DFT results

[rev-vdW-DF2] decomposition SiH3CH3* → CH3* + SiH3* on MoSi2(110) (tetragonal, Mo/Si-terminated) (remark: not checked against measurements): ΔE_rxn (species adsorbed separately) = 0.50 eV